First-principles data

polar Pca2₁ phase of Hf0.5Zr0.5O2 with 6.25 cat.% Lu and compensating vacancies on 1.56% of O sites, Hf15Zr15Lu2O63 SQS (one configuration), (001) film strained biaxially by -2%, collective polarization reversal, anions crossing the cation planes, Pbcm-mediated | PBEsol (remark: the same calculation in r2SCAN+rVV10 missed its lab check; real films switch at far lower fields) | intrinsic coercive field from the path's steepest slope (forward): 19.7 MV/cm | intrinsic coercive field from the path's steepest slope (backward): 18.7 MV/cm
H/Ru(0001) (1 ML, fcc hollow), C atom (in a molecule with no bond to the surface; bonded to 2 H and 2 C; one of 2 alike) of intact adsorbed trimethyl(pyrrolidino)silane, at a coverage of 0.99/nm² | r²SCAN+rVV10 | bond length C-H: 1.09 Å | bond length C-C: 1.53 Å | height above the adsorbate-free surface's top heavy atom: 3.8 Å
hexagonal La2O3, Si-for-La substitution paired with a La vacancy defect, charge -1, spin 1/2, about C1 symmetry, nucleus: O with 1 O at 2.40 Å and 4 La at 2.40 to 2.51 Å, 2.4 Å from the atom with the most spin | HSE06 (remark: this charge is never the stable one) | principal ¹⁷O hyperfine value (smallest in size): -3.69 MHz | principal ¹⁷O hyperfine value (middle in size): -3.87 MHz | principal ¹⁷O hyperfine value (largest in size): -123 MHz | core-polarization part of the isotropic ¹⁷O hyperfine coupling: 34.7 MHz
bilayer of GaSe-type GaInS2 (S-Ga-In-S from the bottom) midway between AbbA BccB and AbbA CaaC stacking, stacking listed bottom to top, anions in uppercase | LDA (remark: not checked against measurements) | energy relative to AbbA BccB stacking: 18.33 meV per unit cell | interlayer spacing between the facing atomic planes: 3.049 Å | electrostatic potential step (vacuum above minus below): -727.1 mV
Ga vacancy near the Al2SiO5/GaN(0001) interface, 4.1 Å into the GaN from interface 2, the N face, (000-1), of GaN against Al2SiO5, at a site bonded to 4 N, Fermi level at the VBM of GaN, against α-Ga | r2SCAN (remark: one site in one model; the defect moves or rebonds away from this site; not converged with the cell's size; not checked against measurements) | formation energy (charge +3): 6.31 eV | formation energy (charge +2): 6.74 eV
elementary step CH2C(C)CC* → CHC(C)CC* + H* at the Al/Ru-terminated (110) surface of RuAl | r²SCAN+rVV10//rev-vdW-DF2 (remark: not checked against measurements; the slab's lower magnetic state isn't used) | reaction energy (each species adsorbed separately): 0.56 eV
the reaction Ir(cod)Cp(g) + 69/2 O3(g) → Ir(s) + 13 CO2(g) + 69/2 O2(g) + 17/2 H2O(g), cod: 1,5-cyclooctadiene | r²SCAN+rVV10//rev-vdW-DF2 (remark: this method missed its lab check, putting depositions too far uphill) | electronic reaction energy: -133.80 eV | reaction free energy with each gas at 1 bar (200 °C): -147.64 eV | reaction free energy with each gas at 1 bar (300 °C): -150.65 eV | reaction free energy with each gas at 1 bar (400 °C): -153.59 eV
gas-phase dissociation MgCp(SiH3) → Mg(SiH3) + Cp | CCSD(T)//ωB97X-D3(BJ) (remark: not checked against measurements) | bond dissociation energy at 0 K: 3.75 eV
SiH(NMe2)3 adsorbed on bare monoclinic HfO2(001), coverage 0.95 per nm², intact | r²SCAN+rVV10 (remark: the surface is metastable, as it has a lower form; at best metastable, as a reacted form is lower in r2SCAN+rVV10; a bond of the surface opens) | shortest bond from adsorbate N to surface Hf: 2.19 Å | shortest bond from adsorbate Si to surface O: 1.71 Å | largest change in Si-N bond length on adsorption: 0.293 Å | largest change in C-N bond length on adsorption: 0.034 Å | largest change in C-H bond length on adsorption: -0.010 Å
amorphous Ga2O3, O atom (bonded to 3 Ga; 3.13 Å from the defect) at an O vacancy holding one H (charge -1; as H on metal; the missing O was bonded to 3 Ga; nearest metals Ga at 1.4 Å, Ga at 1.5 Å, Ga at 2.6 Å, Ga at 2.8 Å and Ga at 3.4 Å) | r2SCAN (remark: not checked against measurements; a learned potential made the glass; the structure isn't a minimum in HSE06; metals trap two of the electrons; without the cell's charged background, about 0.2 eV higher per unit of positive charge; with the core hole its sign may differ) | initial-state O 1s binding-energy shift (relative to its element's mean in the defect-free film): 0.70 eV | initial-state O 1s binding-energy shift (relative to the same atom without the defect): 0.33 eV
single W atom adsorbed at an A-type, square-microfaceted step of Re(0001) | transition-state theory on r²SCAN+rVV10 (remark: this method missed its lab check on barriers) | rate per path of descending the step by a hop (25 °C): 8.3e-13 s⁻¹ | rate per path of descending the step by a hop (100 °C): 7.2e-08 s⁻¹ | rate per path of descending the step by a hop (250 °C): 0.030 s⁻¹ | rate per path of descending the step by a hop (400 °C): 40 s⁻¹
rutile GeO2, Sb-for-Ge substitution paired with a Ge vacancy defect, charge -2, spin 1/2, about C1 symmetry, nucleus: O with 3 Ge at 1.88 to 1.93 Å, 2.47 Å from the atom with the most spin | DD-PBE0 on HSE06 geometries | isotropic ¹⁷O hyperfine coupling a: -16.7 MHz | axial ¹⁷O hyperfine coupling b (A∥ = a + 2b): -13.5 MHz | quadrupole coupling eQVzz/h of ¹⁷O: 7.02 MHz | net spin on the atom (in its Voronoi cell): 0.071 electrons